We ran HSE06 on r²SCAN+rVV10 geometries on a BaTiO3–BaZrO3 perovskite superlattice with (110) orientation (3:1 cation layers per repeat, no external stress) (remark: not checked against measurements) and found that its E_form from 0.75 perovskite-type BaTiO3 and 0.25 perovskite-type BaZrO3 is 10.9 meV per formula unit.